Computed values

Calculations on the (Vac_{O}–N_{O}) defect complex in MgO (magnesium oxide) (charge +1, atom: Mg with 4 O at 1.98 to 2.13 Å and 1 N at 2.03 Å, 2.0 Å from the defect) with HSE06 ΔSCF on r2SCAN geometries (remark: such values missed their lab check, which had only other elements; the frozen core may make Mg's shifts 10 to 20% too large) yield a Mg 2p core-level shift relative to the perfect crystal of -0.04 eV. Calculations on the aqueous cleavage of the Si-N bond of Si(NHSiH3)3-NH2 (a cluster model of silicon nitride) by water (helped by HF) (3 further explicit waters, etchant at 1 mol/L, associative path) with ωB97M-V/C-PCM//B3LYP-D4 (remark: this method missed its lab check; ωB97M-V's Si-N barriers are far below those from measured etch rates) yield an activation free energy at 25 °C (largest rise from the reactants or any earlier minimum, on or off the pathway) of 79.0 kJ mol⁻¹ and a log10 of the per-bond transition state theory rate in s⁻¹ at 25 °C in 1 M etchant of -1.1. Calculations on a Si atom (bonded to 1 H at 1.68 Å and 4 Si at 2.35 to 2.51 Å; bonded to the added H; 7.8 Å into the Si from the interface) at interstitial H (charge -1; 8.8 Å into the Si from the interface) in a stack of SiO2 on Si(001) under 1.5% biaxial tension with r2SCAN ΔSCF on HSE06 geometries (remark: atoms' shifts narrowly missed their lab check; one small model of the interface; the frozen core made Si's shifts 12% too large in test molecules) yield a Si 2p core-level shift relative to the same atom in the defect-free structure of -0.46 eV. With rev-vdW-DF2//r2SCAN+rVV10, we obtain for the ligand transfer F* + SiHCl(CH3)2 → Cl* + SiHF(CH3)2, which hands Cl to the added Hf atom (originally bonded to 6 F) on HfF4(100) with a single HfF4 unit added (1.52 nm^2 surface supercell) (remark: r2SCAN+rVV10 missed its lab check on barriers) an intrinsic barrier from the adsorbed state of 0.73 eV, a ΔETS (relative to the separated reactants) of 0.09 eV, a reverse activation energy from the adsorbed products of 0.81 eV and an Ea,overall (largest rise from any state to a later one, incl. desorption) of 0.73 eV. With r2SCAN on r2SCAN+rVV10 geometries, we obtain for 2H-MoSe2 (P63/mmc) with Ta on 12.5% of the Mo sites (2.0×10²¹ cm⁻³) (bulk layered crystal, periodic array of neutral dopants, at the undoped r2SCAN+rVV10 lattice, no spin-orbit coupling) (remark: the same calculation in HSE06 missed its lab check; the sampled k-points may miss some valleys) an optical (conductivity) effective mass of holes of 1.03 m_0 and an unscreened free-carrier plasma energy of 1.64 eV. Calculations on the surface reaction MoO(OH)Br2_ads → MoOBr2_ads + OH_ads over Mo(321) with harmonic transition-state theory on RPBE//rev-vdW-DF2 (remark: further bonds break past the saddle) yield a log10(k1/s⁻¹), forward step, T = 200 °C of 10.3, a log10(k1/s⁻¹), forward step, T = 300 °C of 10.8 and a log10(k1/s⁻¹), forward step, T = 400 °C of 11.1. With rev-vdW-DF2, we obtain for the reaction CH3C(O)CHCHCHCH* → CH2C(O)CHCHCHCH* + H* on Ir(211) a C-H bond length in the transition state (breaking bond) of 1.50 angstrom, a magnitude of the TS imaginary frequency with the slab atoms held fixed of 692 cm-1, a q_ads(TS), net Bader charge of -0.65 e and a ZPE difference between transition state and initial state of -0.13 eV. With PBE0-D3(BJ), we obtain for gaseous BH3(PH3) a B-H bond length (central atom to ligand) of 1.208 angstrom, a B-P bond length (central atom to ligand) of 1.911 angstrom, an IAO atomic charge at the B center of -0.69 e and a net Bader charge on the B center of 1.67 e.